We ran DFT (PBE) on rutile iridium oxide and found that its DOS near E_F (about ±0.2 eV) is 0.481 states/eV per atom.

When the chalcopyrite copper aluminum disulfide(110) surface (7.6 Å slab) is calculated with DFT (PBE), the electron affinity χ is 3.73 eV.